Simulation summary

Crystal, Symmetry, Method, Remark, Result
orthorhombic mercury zinc selenide (HgZn3Se4), Pmn21, r2SCAN + spin-orbit coupling, -, undoped Seebeck coefficient with scattering by density of states (600 K) -895 μV/K; undoped Seebeck coefficient with scattering by density of states (900 K) -593 μV/K
TaGa3, I4/mmm, HSE06 + spin-orbit coupling, -, undoped Seebeck coefficient with scattering by density of states (300 K) 2 μV/K; undoped Seebeck coefficient with scattering by density of states (600 K) -9 μV/K; undoped Seebeck coefficient with scattering by density of states (900 K) -9 μV/K
monoclinic InAsTe3, P21/m, HSE06 + spin-orbit coupling, -, undoped Seebeck coefficient with scattering by density of states (300 K) -198 μV/K; undoped Seebeck coefficient with scattering by density of states (600 K) -123 μV/K; undoped Seebeck coefficient with scattering by density of states (900 K) -91 μV/K
triclinic Ag3Cu3P2S8, P1, r2SCAN + spin-orbit coupling, -, undoped Seebeck coefficient with scattering by density of states (900 K) -797 μV/K
tetragonal copper gallium aluminum selenide (Cu2GaAlSe4), I-4, r2SCAN + spin-orbit coupling, "The undoped crystal's own electrons and holes change the coefficient by 10 μV/K or more up to 10¹⁸ per cm³ at 900 K, and the second set's often at heavier doping and lower temperature too. Those values hang on the gap, and on giving electrons and holes the same relaxation time. r2SCAN usually makes a gap too narrow. HSE06 gives these bands a gap of 1.73 eV", undoped Seebeck coefficient with scattering by density of states (600 K) -802 μV/K; undoped Seebeck coefficient with scattering by density of states (900 K) -519 μV/K
YPd2Bi, Fm-3m, HSE06 + spin-orbit coupling, -, undoped Seebeck coefficient with scattering by density of states (300 K) 12 μV/K; undoped Seebeck coefficient with scattering by density of states (600 K) 24 μV/K; undoped Seebeck coefficient with scattering by density of states (900 K) 29 μV/K
NaSnP, P63mc, HSE06 + spin-orbit coupling, -, undoped Seebeck coefficient with scattering by density of states (600 K) -493 μV/K; undoped Seebeck coefficient with scattering by density of states (900 K) -264 μV/K
triclinic BaAg2SiSeS3, P1, HSE06 + spin-orbit coupling, -, undoped Seebeck coefficient with scattering by density of states (900 K) -522 μV/K
RhBi2, P21/c, HSE06 + spin-orbit coupling, -, undoped Seebeck coefficient with scattering by density of states (300 K) -35 μV/K; undoped Seebeck coefficient with scattering by density of states (600 K) -29 μV/K; undoped Seebeck coefficient with scattering by density of states (900 K) -27 μV/K
rhombohedral antimony(III) sulfide, R-3m, r2SCAN + spin-orbit coupling, "The undoped crystal's own electrons and holes change the coefficient by 10 μV/K or more up to 10¹⁸ per cm³ at 600 K and up to 10¹⁹ at 900 K, and the second set's often at heavier doping and lower temperature too. Those values hang on the gap, and on giving electrons and holes the same relaxation time. r2SCAN usually makes a gap too narrow. HSE06 gives these bands a gap of 0.70 eV", undoped Seebeck coefficient with scattering by density of states (300 K) -675 μV/K; undoped Seebeck coefficient with scattering by density of states (600 K) -383 μV/K; undoped Seebeck coefficient with scattering by density of states (900 K) -275 μV/K
rhombohedral silver bismuth tin selenide (Ag3Bi3SnSe8), R-3m, HSE06 + spin-orbit coupling, -, undoped Seebeck coefficient with scattering by density of states (300 K) -192 μV/K; undoped Seebeck coefficient with scattering by density of states (600 K) -131 μV/K; undoped Seebeck coefficient with scattering by density of states (900 K) -71 μV/K
SbSiSe3, R-3, r2SCAN + spin-orbit coupling, "The undoped crystal's own electrons and holes change the coefficient by 10 μV/K or more up to 10¹⁹ per cm³ at 900 K, and the second set's often at heavier doping and lower temperature too. Those values hang on the gap, and on giving electrons and holes the same relaxation time. r2SCAN usually makes a gap too narrow. HSE06 gives these bands a gap of 0.89 eV", undoped Seebeck coefficient with scattering by density of states (600 K) -536 μV/K; undoped Seebeck coefficient with scattering by density of states (900 K) -326 μV/K